Simulation summary

formula & space group & case & functional & migration barrier by its own sites alone [eV] \\
\hline
BiSb$_{3}$Te$_{6}$ & R-3m, #166 & Bi vacancy diffusion, ion charge: 3, path: the easiest & HSE06 on a learned potential's paths & 1.63 \\
stannite Cu$_{2}$CdSnSe$_{4}$ & - & Cu vacancy diffusion, path: the easiest & r2SCAN on a learned potential's paths & 1.08 \\
YScO$_{3}$ & Ibca, #73 & Y vacancy diffusion, ion charge: 3, path: the easiest & r2SCAN on a learned potential's paths & 1.72 \\
BiScS$_{3}$ & R3c, #161 & Sc vacancy diffusion, ion charge: 3, path: the easiest & r2SCAN on a learned potential's paths & 2.43 \\